First-principles data

r2SCAN meta-GGA run on AgBC4N4 (P-43m) finished: volume per atom = 18.9 Å3/atom
vdW-DF3-opt2 run on CdI2-type hafnium disulfide finished: volume per atom = 21.9 Å3/atom